Calculated properties

WC gives LaYTaNbO8 in P2 a direction-averaged hole mass m_h (harmonic mean) of 1.881 m0.